An O atom (bonded to 1 In and 2 Ga; 3.73 Å from the defect) at an O vacancy (charge 0; the missing O was bonded to 1 In and 2 Zn; nearest metals Zn at 1.6 Å, In at 1.8 Å, Zn at 2.1 Å, Zn at 3.8 Å and In at 4.0 Å) in underdense amorphous InGaZnO4 of density 5.24 g/cm³ was studied in HSE06 on r2SCAN geometries (remark: such values missed their lab check; a learned potential made the glass), where its quadrupole coupling C_Q of ¹⁷O equals 6.24 MHz.